Simulation summary

| compound | space group | theory | remark | ΔH_mix relative to KTlCdSiS4 (I222) and KRbCdSiS4 (I222) [meV/atom] |
|---|---|---|---|---|
| orthorhombic Cd2 K2 Rb1 S8 Si2 Tl1 | P222, No. 16 | CAM-B3LYP | doubtful: it includes the strain energy of another functional's geometry | 0.664 |